DFT results

With r2SCAN+rVV10, we obtain for a free film of layered hexagonal (P63/mmc) AlN (bare, from bulk and surface energies alone) (remark: this method missed its lab check; rough under about 2 nm) a thickness below which it is more stable than the wurtzite (P63mc) phase (at that phase's density) of 1.8 nm.